DFT results

Within hybrid DFT (HSE06), Y3Sb2S (P-3m1) is found to have an average DOS within approximately ±0.2 eV of the Fermi level of 0.250 states/eV per atom.
Within HISS, Zr2GaN (R3m) is found to have an average DOS within approximately ±0.2 eV of the Fermi level of 0.297 states/eV per atom and a Fermi velocity averaged over the Fermi surface of 6.046 10⁵ m/s.
Within r2SCAN-L, PtNi2Ge4 (R-3m) is found to have an average DOS within approximately ±0.2 eV of the Fermi level of 0.338 states/eV per atom.
Within DFT (r2SCAN), a slab model of the (10-10) surface of AuYbSb (~8 Å thick, outermost Au replaced by Pd) (remark: doubtful) is found to have an average DOS within approximately ±0.2 eV of the Fermi level of 0.661 states/eV per atom.
Within r2SCAN+SOC, AuLa2Ge (110) (P4/mmm) (t_film = 10.3 Å) (remark: doubtful) is found to have an average DOS within approximately ±0.2 eV of the Fermi level of 0.610 states/eV per atom.
NiLa3Si3 (010) (Imm2) (t_film = 4.3 Å) was studied in hybrid DFT (HSE06), where its average DOS within approximately ±0.2 eV of the Fermi level equals 0.798 states/eV per atom.
Within MS-PBEl, Al4PtIr3 (110) (P4/mmm) (t_film = 4.1 Å) is found to have an average DOS within approximately ±0.2 eV of the Fermi level of 0.618 states/eV per atom.
Within DFT-LDA, Pd3Co3Fe (Imm2) is found to have an average DOS within approximately ±0.2 eV of the Fermi level of 0.868 states/eV per atom, a spin polarization near the Fermi level of -67.33 % and a maximum atom-resolved spin moment of 2.829 Bohr magnetons.
Cd2OSe (Cmc2_1) was studied in DFT (PBEsol), where its average DOS within approximately ±0.2 eV of the Fermi level equals 0.065 states/eV per atom.
A slab model of the (001) surface of Nb (~14 Å thick, outermost Nb replaced by Mo) was studied in hybrid DFT (HSE06), where its average DOS within approximately ±0.2 eV of the Fermi level equals 0.588 states/eV per atom.
CrP (I4_1md) was studied in hybrid DFT (HSE06), where its average DOS within approximately ±0.2 eV of the Fermi level equals 0.597 states/eV per atom and its Fermi velocity averaged over the Fermi surface equals 3.624 10⁵ m/s.
The (10-10) surface of Nb2Co3Ge (P63/mmc) (8.4 Å film) was studied in DFT (r2SCAN), where its average DOS within approximately ±0.2 eV of the Fermi level equals 1.127 states/eV per atom.
Within vdW-DF3-opt2, NiHf2C (001) (Cmcm) (t_film = 10.1 Å) is found to have an average DOS within approximately ±0.2 eV of the Fermi level of 0.628 states/eV per atom.
AgPdY2 (110) (P4/mmm) (t_film = 5.0 Å) was studied in r2SCAN+rVV10, where its average DOS within approximately ±0.2 eV of the Fermi level equals 0.932 states/eV per atom.
A slab model of the (010) surface of Mo3V (thickness ≈ 9 Å, indexed as {110} in the underlying cubic cell) was studied in optB88-vdW (remark: doubtful), where its average DOS within approximately ±0.2 eV of the Fermi level equals 0.762 states/eV per atom.
The (110) surface of Sr2Sn2Bi (Cmmm) (13.1 Å film) was studied in HISS, where its average DOS within approximately ±0.2 eV of the Fermi level equals 0.333 states/eV per atom.
Within DFT (PBEsol), Cu4BaAs2 (10-10) (R-3m) (t_film = 4.8 Å) is found to have an average DOS within approximately ±0.2 eV of the Fermi level of 0.607 states/eV per atom.
A slab model of the (100) surface of Ga2Pt2Ba (~9 Å thick) was studied in hybrid DFT (HSE06), where its average DOS within approximately ±0.2 eV of the Fermi level equals 0.376 states/eV per atom.
Within hybrid DFT (HSE06), the (101) surface of W3B2 (P4/mbm) (7.0 Å film) is found to have an average DOS within approximately ±0.2 eV of the Fermi level of 0.421 states/eV per atom.
A sheet of HfTiS2Se2 (C2/m) (2 layers) was studied in DFT-LDA, where its average DOS within approximately ±0.2 eV of the Fermi level equals 0.135 states/eV per atom.
A slab model of the (001) surface of Se (~11 Å thick) was studied in HSE12s, where its average DOS within approximately ±0.2 eV of the Fermi level equals 0.240 states/eV per atom.
Ni2HfB2 (100) (I4/mmm) (t_film = 10.2 Å) was studied in hybrid DFT (HSE06), where its average DOS within approximately ±0.2 eV of the Fermi level equals 0.513 states/eV per atom.
The (110) surface of VW2Si6 (I4/mmm) (4.5 Å film) was studied in DFT (r2SCAN), where its average DOS within approximately ±0.2 eV of the Fermi level equals 0.735 states/eV per atom.
Within DFT (PBEsol), CoTlCl3 (P6_3/mmc) is found to have an average DOS within approximately ±0.2 eV of the Fermi level of 0.858 states/eV per atom, a spin polarization near the Fermi level of -87.76 % and a maximum atom-resolved spin moment of 2.431 Bohr magnetons.